| crystal | system | method | remark | initial-state Ga 2p binding-energy shift from the perfect crystal (mean over 2 atoms 2.5 Å from the defect's centre) [eV] | initial-state Ga 2p binding-energy shift from the perfect crystal (mean over 2 atoms 2.6 Å from the defect's centre, the lower in value of 2 sorts there) [eV] | initial-state Ga 2p binding-energy shift from the perfect crystal (one atom 2.6 Å from the defect's centre, the higher in value of 2 sorts there) [eV] | initial-state Ga 2p binding-energy shift from the perfect crystal (one atom 2.7 Å from the defect's centre) [eV] | initial-state Ga 2p binding-energy shift from the perfect crystal (mean over 2 atoms 3.7 Å from the defect's centre) [eV] |
|---|---|---|---|---|---|---|---|---|
| gallium(III) nitride (GaN) | Ti interstitial defect (Ti_i), q = +4 | r2SCAN | such values missed their lab check, which had only other elements | 2.30 | 2.13 | 2.51 | 2.02 | 1.40 |